First-principles data

Calculations on Bi-site Sb in AlBiO$_{3}$ in P4mm, No. 99 (substituted fraction x = 1/8) with rVV10 (remark: doubtful: it includes the strain energy of another functional's geometry) yield a substitutional energy of 0.19 eV.
Calculations on SnCoRhTi in F$\bar{4}$3m, No. 216 with rVV10 (remark: not the ground state) yield a DOS within ~0.2 eV of E$_{F}$ of 0.638 states/eV per atom, an avg. Fermi velocity v$_{F}$ of 1.744 10⁵ m/s, a degree of spin polarisation around E$_{F}$ of -11.05 % and a maximum spin magnetic moment on a single atom of 1.301 μB.
Calculations on Bi-site Gd in bismuth oxytelluride (Bi$_{2}$O$_{2}$Te) in I4/mmm, No. 139 (substituted fraction x = 1/10) with r2SCAN yield a substitutional energy of -5.54 eV.
With HISS, we obtain for the (110) Cu$_{2}$Tl$_{2}$GeTe$_{4}$ surface in Fmm2, No. 42 (12.4 Å slab) (remark: doubtful: it includes the strain energy of another functional's geometry) a γ$_{surf}$ of 0.14 J/m².
With PET-OMat-S (machine-learned potential), we obtain for a neutral Pd vacancy in Zn$_{7}$Pd$_{2}$Zr$_{3}$ in C2/m, No. 12 (36-atom supercell, elemental reference states) a formation enthalpy of 1.87 eV.
Calculations on Pb2Sn4TeSSe4 in Cmmm, no. 65 with PBEsol yield a mean atomic volume of 27.4 A^3/atom.
Calculations on S substituting for P (next to 1 Al and 3 Ga) in Ga7AlN6P2 in P3m1 (1 in 8) with r2SCAN+SOC yield a DOS within ~0.4 eV of E$_{F}$ of 0.061 states/eV per atom.
With PBEsol, we obtain for Mn$_{3}$V$_{6}$Ti$_{2}$Zr in Immm, No. 71 a DOS within ~0.4 eV of E$_{F}$ of 1.040 states/eV per atom, a shear modulus (VRH average) of 50.83 GPa, a Young's modulus (Voigt–Reuss–Hill average) of 139.8 GPa, a highest Gamma-point phonon wavenumber of the calculated cell of 305.9 cm-1, a ΔH$_{mix}$ relative to TiV$_{2}$Mn (Immm) and ZrV$_{2}$Mn (Immm) of 3.284 meV per atom and a VRH Poisson's ratio of 0.376.